{"compound": "P4/mmm FePt(100) on F-43m YNiBi(110)", "method": "r²SCAN+rVV10", "minimum atom–atom distance between film and substrate [Å]": 2.55, "interface dipole (ID) [eV]": 1.25}
{"compound": "cubic ScPt3(100) on β-FeSi2(110)", "method": "r²SCAN+rVV10", "minimum atom–atom distance between film and substrate [Å]": 2.24, "interface dipole (ID) [eV]": 0.243}
{"compound": "orthorhombic IrGe(001) on rock-salt MgO(100)", "method": "r²SCAN+rVV10", "minimum atom–atom distance between film and substrate [Å]": 2.03, "interface dipole (ID) [eV]": 1.98}
{"compound": "Pnma Pt3Ge2(001) on Pmn21 Cu3AsS4(010)", "method": "r²SCAN+rVV10", "minimum atom–atom distance between film and substrate [Å]": 2.16, "interface dipole (ID) [eV]": -0.244}
{"compound": "fcc Au(100) on orthorhombic AlO2H(100)", "method": "r²SCAN+rVV10", "minimum atom–atom distance between film and substrate [Å]": 2.46, "interface dipole (ID) [eV]": 0.814}
{"compound": "P63/mmc Ru(10-11) on P63mc AlN(11-20)", "method": "r²SCAN+rVV10", "minimum atom–atom distance between film and substrate [Å]": 2.08, "interface dipole (ID) [eV]": 0.874}
{"compound": "bcc Cr(100) on InSe(0001) (P63/mmc)", "method": "r²SCAN+rVV10", "minimum atom–atom distance between film and substrate [Å]": 2.49, "interface dipole (ID) [eV]": -1.36}
{"compound": "cubic TiN(100) on stannite Cu2CdSnTe4(001)", "method": "r²SCAN+rVV10", "minimum atom–atom distance between film and substrate [Å]": 1.93, "interface dipole (ID) [eV]": -1.41}